First-principles data

| Crystal | Space group | System | Theory | Remark | Result |
|---|---|---|---|---|---|
| V₃O₇ | #139 | - | r2SCAN | the magnetic order is undecided | largest atomic magnetic moment 0.82 Bohr magnetons; saturation magnetization 0.10 T; absolute value of the spin polarization at EF 89 %; magnetic energy difference ΔE = E_other − EFM (lowest-energy other order) 1 meV per magnetic atom |
| MgNiO₂ | #166 | temperature: 300, mass of: Mg, mass: 58.7 | Boltzmann equation in r2SCAN+U, with Mg's mass set to 58.7 | without scattering by spins | average lattice thermal conductivity at 300 K (BTE, r2SCAN+U) with the atomic mass of one element changed 25.54 W/mK; phonon thermal conductivity κph in the best heat-conducting direction at 300 K with the mass of one atomic species altered (Boltzmann transport, r2SCAN with a Hubbard U correction) 26.22 W/mK; κ_lat along the lowest-conductivity axis (T = 300 K, BTE, r²SCAN+U, mass of one atomic species changed) 25.20 W/mK; κL,max/κL,min at 300 K with the mass of one element modified (r²SCAN+U, BTE) 1.04; average isotopically pure lattice thermal conductivity at 300 K (BTE, r2SCAN+U, atomic mass of one element modified) 26.63 W/mK; a-axis lattice thermal conductivity at 300 K (BTE, r2SCAN+U, atomic mass of one element modified) 25.20 W/mK |
| spinel CaY₂S₄ | - | - | r2SCAN | - | shear modulus 16 GPa; modulus of elasticity 44 GPa |
| marcasite FeTe₂(101) surface | #58 | NSP calculation | r2SCAN | - | ionization energy 4.7 eV |